Calculations on a Sc dopant on an In site in bixbyite In2O3 in Ia-3 (charge +1, spin 1/2, on the In site with 6 O at a mean 2.19 Å, about C1 symmetry, nucleus: In with 6 O at 2.12 to 2.21 Å, 2.21 Å from the atom with the most spin) with PBEsol on HSE06 geometries yield an e²Qq/h of ¹¹⁵In of -93.6 MHz and a Voronoi atomic spin population ρ of -0.005 electrons.
With HSE06, we obtain for the complex formed by an In monovacancy and a Si dopant on a Ga site in monoclinic GaInO4Zn in P2/m (Ga and Zn ordered in rows, charge -1, spin 1/2, on the In site with 6 O at a mean 2.19 Å, about C1 symmetry, nucleus: In with 6 O at 2.14 to 2.24 Å, 5.06 Å from the atom with the most spin) an e²Qq/h of ¹¹⁵In of 164 MHz, a quadrupolar asymmetry parameter ηQ of 0.76 and a Voronoi atomic spin population ρ of 0.000 electrons.